First-principles data

crystal, space group, functional, result
PtGeTe, P213, DFT (r2SCAN), C11 249 GPa; C12 57.3 GPa; C44 62.4 GPa
LaAg2Au4, I4/mmm, DFT (r2SCAN), C11 140 GPa; C12 97.6 GPa; C13 77.8 GPa; C33 179 GPa; C44 18.1 GPa; C66 30.3 GPa
C3H10N9NaO5, Pc, r2SCAN+rVV10, C11 65.1 GPa; C12 11.8 GPa; C13 28.8 GPa; C22 27.0 GPa; C23 14.5 GPa; C33 71.8 GPa
TiSn(PO4)2, P21/m, DFT (r2SCAN), C11 89.7 GPa; C12 14.6 GPa; C13 38.2 GPa; C22 149 GPa; C23 71.8 GPa; C33 75.9 GPa